beta-Si3N4, Se(N), 2c (on the threefold axis) N site, charge -1, no free-carrier scattering, 1e20 defects/cm³ | HSE06 (partly with r2SCAN force constants) + T-matrix and Boltzmann transport (remark: the same calculation in r2SCAN missed its lab check on dopants that give free carriers; the defect's scattering is probably a little low; this method makes the pure crystal's conductivity far too high) | mean phonon scattering rate at 2 THz due solely to defect-induced IFC changes 0.64 ns⁻¹ | mean phonon scattering rate at 3 THz due solely to defect-induced IFC changes 8.6 ns⁻¹ | mean phonon scattering rate at 4 THz due solely to defect-induced IFC changes 12 ns⁻¹ | mean phonon scattering rate at 6 THz due solely to defect-induced IFC changes 150 ns⁻¹ | mean phonon scattering rate at 8 THz due solely to defect-induced IFC changes 150 ns⁻¹ | mean phonon scattering rate at 12 THz due solely to defect-induced IFC changes 140 ns⁻¹